Computed values

DFT (r2SCAN) gives a Bi dopant on a C site in TaC (tantalum carbide) (space group Fm3̄m) (remark: not checked against measurements; may not be converged with the cell's size) a solution energy (against bulk Bi and diamond) of 10.63 eV.

PBEsol ΔSCF on r2SCAN+rVV10 geometries predicts that a C atom (in a molecule with no bond to the surface; bonded to 3 H and O; C-O 1.39 Å; one of 3 alike) of intact adsorbed Hf(OMe)4 on α-cristobalite SiO₂(101) surface with 2.4 OSi(CH3)3 and 2.4 OH groups per nm² (surface concentration Γ = 0.61 nm⁻²) (remark: its lab check passed, but had no case like this; one of several forms of this termination) has a core-level C 1s binding energy (from the vacuum level of the adsorbate-free surface, calibrated to one measured line) of 291.45 eV.

DFT (r2SCAN) gives an In atom (bonded to 4 O and 1 H; to 5 O without the defect; 1.85 Å from the defect) at interstitial H (charge -1; as H on metal; nearest metals Zn at 1.7 Å, In at 1.9 Å, Zn at 2.8 Å, Zn at 3.0 Å and Zn at 3.4 Å) in amorphous In-Zn mixed oxide with a molar In-to-Zn ratio of 2:1 (remark: such values missed their lab check, which had only other elements; a learned potential made the glass; usually not the lowest form at this charge; includes a lasting rearrangement of the glass) a quadrupole coupling C_Q of ¹¹⁵In of 197 MHz and a field-gradient asymmetry η of 0.88.

DFT (r2SCAN) predicts that interstitial H (charge +1) in amorphous In-Ga mixed oxide with a molar In-to-Ga ratio of 3:1 (remark: not checked against measurements; a learned potential made the glass; with the core hole its sign may differ; some sites aren't minima in HSE06; some sites include a lasting rearrangement of the glass) has a scatter (1σ) of the initial-state O 1s binding-energy shift (among 33 sites, each averaged over the O other than a hydroxyl's within 4 Å of the defect, relative to the same atoms without it) of 0.07 eV.